Computed values

DFT-PBE predicts that Mg2Ag3In3 in P-6m2 (-2.4% biaxial strain in the (0001) plane) has an atomic volume of 20.4 Å^3/atom.
DFT-PBE predicts that Ni₆PdMn in P4/mmm has a ρ of 9.059 g/cc, a mean nearest-neighbour distance of 2.529 Å, a unit cell dimension a of 5.117 Å, a cell parameter along the c axis of 3.594 Å and a Pd-site bond length averaged over the 12 nearest neighbours of 2.569 Å.
LDA (VWN) gives an ultrathin sheet of SnSSe a theoretical smallest valence-to-conduction band gap at the same k-point of 1.286 eV.
PBEsol+D3(BJ) gives cubic Ca₃PCl₃ an electron effective mass of 0.45 m₀.
DFT-PBEsol predicts that ZnHgCdS₃ in P3m1 (remark: without LO-TO splitting) has a highest phonon wavenumber at q = 0 (without LO–TO splitting) of 323 cm⁻¹.
MACE-MPA-0 (machine-learned potential) predicts that ScGaN2 in P-3m1 has an E_form of -0.96 eV/atom.
DFT-PBEsol gives Co2NiPt in I4/mmm a near-Fermi-level density of states (DOS, window half-width ≈ 0.2 eV) of 1.110 states/eV per atom, an average Fermi velocity of 3.019 10⁵ m/s, a DOS spin polarization near EF of -68.45 % and a max. atomic spin moment ms of 1.732 μ_B.
DFT-PBE predicts that ZnTe in F-43m (+1.5% biaxial strain in the (001) plane) has an energy relative to the unstrained structure of 1.864 meV per atom and a mean biaxial stress (tension positive) of 0.887 GPa.
DFT-PBE predicts that GaLiO₂ in P4/mmm (remark: doubtful: it includes the strain energy of another functional's geometry) has an energy relative to the R-3m ordering of 182.6 meV per atom.
PW91 gives rocksalt InN an E_form of 0.30 eV/atom. In the lab, InN (P63mc) shows a formation enthalpy of -4.8 kcal/mol (298 K).
DFT (LDA) predicts that Al₂RhRu in P4/mmm has a theoretical band gap of 0.00 eV.
PBE+D3(BJ) predicts that CdCl2 in R-3m (-1% biaxial strain in the (0001) plane) has an out-of-plane strain ε⊥ for the (0001) orientation of 0.955 %.
DFT-PBE gives PtNi2TeO6 in R3 (-0.8% uniaxial strain along [11-20]) a unit cell dimension a of 5.347 Å, a cell parameter along the c axis of 14.06 Å, a ρ of 7.716 g/cc, a mean nearest-neighbour distance of 2.065 Å, a shortest bond length from Ni to its first coordination sphere of 2.051 Å and a longest Ni bond length in the first coordination shell of 2.154 Å.
DFT-PBEsol gives VSr₂AlO₆ in P4/mmm an E_form of -3.06 eV/atom.
PW91 gives Cd4SiS6 in Cc (remark: doubtful: it includes the strain energy of another functional's geometry) an E_form of -0.64 eV/atom.
DFT-PBE gives NiPt₂Fe in Cmmm a near-Fermi-level density of states (DOS, window half-width ≈ 0.4 eV) of 1.149 states/eV per atom and a max. atomic spin moment ms of 2.928 μ_B.